{"compound": "am-InGaZnO₄", "system": "O atom (bonded to 2 Ga and 1 Zn; 3.23 Å from the defect) at interstitial H (charge -1; as a hydroxyl; nearest metals Ga at 2.3 Å, Ga at 2.5 Å, Zn at 2.8 Å, In at 2.9 Å and In at 3.0 Å)", "method": "LAK on r2SCAN geometries", "remark": "such values missed their lab check; a learned potential made the glass; it may ionize in a larger cell; metals trap two of the electrons, and in HSE06 such forms are almost never as stable as charge +1; includes a lasting rearrangement of the glass", "C_Q (e²qQ/h) of ¹⁷O [MHz]": -3.45}